Formula & Symmetry & Case & Functional & Result \\
\hline
GaPu$_3$ & #99 & - & HSE12s & density of states N(E) averaged over approximately E$_F$ ± 0.4 eV 0.653 states/eV per atom; largest on-site spin moment 4.332 μB \\
CoHf$_4$P & #124 & ε_[001] = -2.25%, uniaxial & optB88-vdW & density of states N(E) averaged over approximately E$_F$ ± 0.4 eV 0.901 states/eV per atom \\